crystal	symmetry	system	functional	result
K2PdF6	No. 164	conduction electrons	HSE06 + spin-orbit coupling	absolute Seebeck coefficient S(T = 600 K) at doping level N = 1e+18 cm⁻³ -828 μV K⁻¹; absolute Seebeck coefficient S(T = 600 K) at doping level N = 1e+19 cm⁻³ -630 μV K⁻¹; absolute Seebeck coefficient S(T = 600 K) at doping level N = 1e+20 cm⁻³ -431 μV K⁻¹; absolute Seebeck coefficient S(T = 600 K) at doping level N = 1e+21 cm⁻³ -231 μV K⁻¹
BiNbO4	No. 36	conduction electrons	r2SCAN + spin-orbit coupling	absolute Seebeck coefficient S(T = 600 K) at doping level N = 1e+18 cm⁻³ -596 μV K⁻¹; absolute Seebeck coefficient S(T = 600 K) at doping level N = 1e+19 cm⁻³ -399 μV K⁻¹; absolute Seebeck coefficient S(T = 600 K) at doping level N = 1e+20 cm⁻³ -211 μV K⁻¹; absolute Seebeck coefficient S(T = 600 K) at doping level N = 1e+21 cm⁻³ -73 μV K⁻¹
brannerite-type CdV2O6	No. 12	holes in the valence band	r2SCAN + spin-orbit coupling	absolute Seebeck coefficient S(T = 600 K) at doping level N = 1e+18 cm⁻³ 722 μV K⁻¹; absolute Seebeck coefficient S(T = 600 K) at doping level N = 1e+19 cm⁻³ 524 μV K⁻¹; absolute Seebeck coefficient S(T = 600 K) at doping level N = 1e+20 cm⁻³ 329 μV K⁻¹; absolute Seebeck coefficient S(T = 600 K) at doping level N = 1e+21 cm⁻³ 153 μV K⁻¹
TaPtGa	No. 216	conduction electrons	HSE06 + spin-orbit coupling	absolute Seebeck coefficient S(T = 600 K) at doping level N = 1e+18 cm⁻³ -551 μV K⁻¹; absolute Seebeck coefficient S(T = 600 K) at doping level N = 1e+19 cm⁻³ -355 μV K⁻¹; absolute Seebeck coefficient S(T = 600 K) at doping level N = 1e+20 cm⁻³ -175 μV K⁻¹; absolute Seebeck coefficient S(T = 600 K) at doping level N = 1e+21 cm⁻³ -83 μV K⁻¹
P2S7	P-1	electrons	HSE06 + spin-orbit coupling	absolute Seebeck coefficient S(T = 600 K) at doping level N = 1e+18 cm⁻³ -662 μV K⁻¹; absolute Seebeck coefficient S(T = 600 K) at doping level N = 1e+19 cm⁻³ -464 μV K⁻¹; absolute Seebeck coefficient S(T = 600 K) at doping level N = 1e+20 cm⁻³ -268 μV K⁻¹; absolute Seebeck coefficient S(T = 600 K) at doping level N = 1e+21 cm⁻³ -104 μV K⁻¹
double perovskite NaBa2ReO6	-	holes in the valence band	r2SCAN + spin-orbit coupling	absolute Seebeck coefficient S(T = 600 K) at doping level N = 1e+18 cm⁻³ 840 μV K⁻¹; absolute Seebeck coefficient S(T = 600 K) at doping level N = 1e+19 cm⁻³ 642 μV K⁻¹; absolute Seebeck coefficient S(T = 600 K) at doping level N = 1e+20 cm⁻³ 443 μV K⁻¹; absolute Seebeck coefficient S(T = 600 K) at doping level N = 1e+21 cm⁻³ 245 μV K⁻¹
BaAl2As2	No. 14	conduction electrons	r2SCAN + spin-orbit coupling	absolute Seebeck coefficient S(T = 600 K) at doping level N = 1e+18 cm⁻³ -626 μV K⁻¹; absolute Seebeck coefficient S(T = 600 K) at doping level N = 1e+19 cm⁻³ -429 μV K⁻¹; absolute Seebeck coefficient S(T = 600 K) at doping level N = 1e+20 cm⁻³ -240 μV K⁻¹; absolute Seebeck coefficient S(T = 600 K) at doping level N = 1e+21 cm⁻³ -90 μV K⁻¹
Mg2ZnTeO6	No. 146	conduction electrons	r2SCAN + spin-orbit coupling	absolute Seebeck coefficient S(T = 600 K) at doping level N = 1e+18 cm⁻³ -461 μV K⁻¹; absolute Seebeck coefficient S(T = 600 K) at doping level N = 1e+19 cm⁻³ -267 μV K⁻¹; absolute Seebeck coefficient S(T = 600 K) at doping level N = 1e+20 cm⁻³ -103 μV K⁻¹